DFT results

r²SCAN run on AlAs, Ni interstitial (Ni_i) finished: dNN(Ni–As) at q = +1 = 2.35 Å
DD-RSH-CAM run on AsGa, Ni dopant on a Ga site (Ni_Ga) finished: dNN(Ni–As) at q = 0 = 2.45 Å, distance of the Ni atom from the lattice site, charge 0 = 0.13 Å, dNN(Ni–As) at q = -1 = 2.43 Å, distance of the Ni atom from the lattice site, charge -1 = 0.09 Å